When the band of the wag of NH2 bonded to Hf and Si (mixed with the skeletal bend at Si bonded to four N; the lower in wavenumber of 2 such; one mode per cell) at the reacting site after the step N-HfCl(NH2)2* + NH3 → N-Hf(NH2)3* + HCl (earlier: HfCl4 binds at N-H and loses Cl as HCl, then NH3 replaces the grafted group's Cl with NH2, releasing HCl (twice)) on (0001) surface of β-Si₃N₄ bearing 6.0 NH₂ and 6.0 NH per square nanometer (1.5 nm² per periodic cell) is calculated with r2SCAN+rVV10 (remark: the product may have lower forms; less sure, as it couples to atoms that were held), the contribution of the assigned motion to the band is 38 %. When the band of the bend of OH bonded to Ti (mixed with the torsion of OH bonded to Ti; the 3rd highest in wavenumber of 4 such; 2 modes per cell) on anatase TiO₂(001) surface carrying 4.7 terminal OH groups per nm² (1.3 nm² per periodic cell) is calculated with r2SCAN+rVV10 (remark: the real surface's full reconstruction is left out), the contribution of the assigned motion to the band is 50 %. When the band of the rock of CH3 bonded to Si (mixed with the antisymmetric Si-C stretch of CH3 bonded to Si; the 2nd highest in wavenumber of 3 such; 2 modes per cell) at the reacting site after the step SiHMe3 → SiMe3* + H* on bare Ir(111) (1.0 nm² cell) is calculated with r2SCAN+rVV10 (remark: the product may have lower forms), the contribution of the assigned motion to the band is 54 %. We ran r2SCAN+rVV10 on the band of the bend of OH bonded to Si (mixed with the rock of CH3 bonded to Si; Si-O stretch of OH bonded to Si; 2 modes per cell) at the reacting site after the step O-H* + SiMe3(NMe2) → O-SiMe3* + HNMe2 on α-cristobalite SiO2(101) with 4.9 single silanols per nm² (1.6 nm² cell) (remark: the product may have lower forms) and found that its contribution of the assigned motion to the band is 43 %. We ran r2SCAN+rVV10 on the band of the Hf-O stretch of O bonded to Hf and Si (mixed with the bend of SiH bonded to Hf and two O; the lower in wavenumber of 2 such; one mode per cell) at the reacting site after the step O-H* + SiH3(NSi2H6) → O-SiH3* + disilazane on hydroxyl-terminated monoclinic HfO₂(1̄11) with 2.3 terminal and 2.3 bridged OH per nm² (1.3 nm² per periodic cell) (remark: the product may have lower forms; less sure, as it couples to atoms that were held) and found that its contribution of the assigned motion to the band is 34 %. We ran r2SCAN+rVV10 on the band of the wag of SiH2 bonded to N and O (mixed with the scissor of SiH2 bonded to N and O; one mode per cell) at the reacting site before the step O-SiH2(NEt2)* + H2O → O-SiH2(OH)* + HNEt2 (earlier: SiH2(NEt2)2 binds at O-H and loses NEt2 as HNEt2) on a-InGaZnO₄ surface at a coverage of 6.9 OH/nm² (1.2 nm² per periodic cell) (remark: one small patch, and a learned potential made the glass) and found that its contribution of the assigned motion to the band is 48 %. When the band of the bend of CH bonded to two C and two Mo (the 7th highest in wavenumber of 7 such; 3 modes per cell) at the reacting site before the step C5H5* → C5H4* + H* (earlier: Cp is adsorbed alone) on Mo(110) (clean) (1.1 nm² per periodic cell) is calculated with r2SCAN+rVV10, the contribution of the assigned motion to the band is 72 %. When the band of the bend of CH bonded to two C and W (mixed with the C-N stretch of NH bonded to C and two W; the 2nd highest in wavenumber of 7 such; 2 modes per cell) at the reacting site after the step aniline → NHPh* + H* (aniline dissociates at a bond to H) on W(110) (clean) (1.1 nm² per periodic cell) is calculated with r2SCAN+rVV10 (remark: the product may have lower forms), the contribution of the assigned motion to the band is 42 %.